{"compound": "orthorhombic GeSi3", "space_group": "Fmm2", "system": "under uniaxial strain of +2% in the [100] direction", "method": "DFT-PBEsol", "polycrystalline transverse sound velocity [km s⁻¹]": 3.671, "elastic Debye temperature θ_D [K]": 434.1}
{"compound": "tetragonal Ca2SO", "space_group": "P4/mmm", "method": "revPBE+D3(BJ)", "remark": "doubtful: the cell and its end members may not have kept one structure", "CaO–CaS mixing energy (Fm-3m endmembers as reference) [meV per atom]": 273.4}